First-principles data

PW91 run on cubic HfO2 (space group Fm-3m) finished: energy relative to the P21/c structure = 86.47 meV/atom